Computed values

formula  space group  functional  remark  result  experimental value
(100) CsY(SeO3)2 surface  Pa-3  DFT-r2SCAN  -  ionisation energy 6.47 eV  -
potassium iodate  R3c  DFT-r2SCAN  -  E_form -0.99 eV/atom  KIO3 (P1): formation enthalpy = -501.4 kJ/mol (298 K)
Ba4Ta2O9  P321  DFT-HSE06  -  net spin moment 0.00 μB/atom  -
FeCo5Al4  P4/mmm  r²SCAN, for the best-conducting or the mean polarisation  above a zero of ε1 at 0.95 eV that is too damped to count  energy of the lowest-lying plasmon mode for the most conducting or the mean polarization 18.46 eV  -
P2Te2O9  Cc  the Bethe-Salpeter equation for an X-ray absorption spectrum (on r²SCAN's bands)  at one of O's 9 sites  σ_abs at the first O K-edge XAS peak (BSE) 1.37 Mb  -
LiVSiO4  Pnma  r²SCAN+U  -  incompressibility 135 GPa  -
γ-Ge3N4  Fd-3m  r²SCAN with the gap of HSE06, with independent particles  -  532 nm k value of the film 0.00; real part of the film's complex refractive index at 532 nm 2.48  -
Zn2Cr5(PO4)6  P-1  DFT-HSE06  -  theoretical Eg (direct) 2.29 eV  -